We ran PBEsol on Br substituting for Te in a sheet of HfSeTe (1 in 12) (remark: doubtful) and found that its substitution energy is -0.92 eV. We ran PBE on the (111) Pt3Au surface in Pm-3m (4.6-Å-thick slab) and found that its mean distance to the nearest neighbour is 2.777 Å, its distance between the film's outermost nuclei is 2.820 Å and its shortest distance between two atoms is 2.752 Å. We ran HSE06@PBE on the (100) SnSi3 surface in P2/m (5.7 Å film with H-terminated surfaces) and found that its calculated band gap is 1.98 eV. When Pb replacing Al in LaYAl2O6 in R32 (1 out of 8) is calculated with LDA, the net spin moment of the cell is 1 μB and the largest spin moment on one atom is 0.473 μB. When the (001) Ni2Cu3 surface in C2/m (4.0-Å-thick slab) is calculated with MACE-MPA-0 (machine-learned potential), the surface energy is 2.18 J/m2. We ran r²SCAN on Si replacing Ge (site 2 of 2) in SnGe2N4 in P21/m (1 out of 8) and found that its lattice constant a is 8.241 Å, its lattice constant b is 3.173 Å, its lattice constant c is 8.311 Å, its mean distance from the doped site to its 4 nearest neighbours is 1.756 Å and its change in volume per atom is -1.442 %. When the (001) surface of α-cristobalite SiO2 in P41212 (15.8 Å film) is calculated with PBE+D3(BJ), the calculated band gap is 4.01 eV. When bulk SiO2 (amorphous, fused silica) is measured, the band gap is 9.0 eV (298 K). When the (11-20) CrMnTe2 surface in P-3m1 (8.2-Å-thick slab) is calculated with LDA (remark: doubtful: it includes the strain energy of another functional's geometry), the surface energy is 0.77 J/m2.